Simulation summary

Task: estimate the Boltzmann equation in the hybrid HSE06 result for LiAlGeSi6As2 (P3m1) (temperature: 300).
Answer: mean lattice thermal conductivity at 300 K by the Boltzmann equation in HSE06 25.70 W/(m K), lattice thermal conductivity in HSE06 at 300 K in the worst direction 3.14 W/(m K), ratio of the lattice thermal conductivity in HSE06 at 300 K in the best direction to that in the worst 11.8, mean width of the phonons, as a share of their frequency, in HSE06 at 300 K 0.5 % and share of the lattice thermal conductivity that is tunnelling between modes at 300 K by the Boltzmann equation in HSE06 0.53 %

Q: What does r²SCAN+U give for Lu3BiMo2O12 (P2)?
A: The bulk modulus is 165 GPa.

Q: What does DFT (r2SCAN) give for CdAs (Pbca)?
A: The shear modulus is 26 GPa and the Young's modulus is 69 GPa.

Task: estimate the DFT (r2SCAN) result for Ag$_{2}$CrIO$_{6}$ (R3).
Answer: strongest infrared line 452 cm⁻¹, strength of the strongest infrared line 2132 km/mol per formula unit, strength per volume of all the infrared lines 39.34 km/mol per Å³, share of the strongest infrared line in the strength of all 42 % and highest vibration at Γ, without the longitudinal shift 636 cm⁻¹

Task: estimate the Boltzmann equation in r²SCAN result for AlSiCN (Pmn2$_{1}$).
Answer: share of the lattice thermal conductivity that is tunnelling between modes at 300 K by the Boltzmann equation in r2SCAN 0.66 %, ratio of the best direction's lattice thermal conductivity to the worst's at 300 K by the Boltzmann equation in r2SCAN 1.47, lattice thermal conductivity in r2SCAN at 300 K in the worst direction 202.4 W/(m K), mean width of the phonons, as a share of their frequency, at 300 K by the Boltzmann equation in r2SCAN 0.17 % and mean lattice thermal conductivity at 300 K by the Boltzmann equation in r2SCAN 250.28 W/(m K)

Q: What does DFT (r2SCAN) give for Hf$_{2}$Ti$_{3}$GeO$_{12}$ (Cmm2)?
A: The net moment is 0.0 μB per atom.

Task: estimate the a fit to the RPA's screening (on r²SCAN's bands) result for NaCuMgSiS$_{4}$ (Pc).
Answer: inverse range of the screening 1.22 Å⁻¹

Task: estimate the DFT (r2SCAN) result for the Zn$_{4}$P$_{6}$N$_{12}$S (110) surface (I-43m) (remark: may be polar).
Answer: surface energy 2.2 J/m²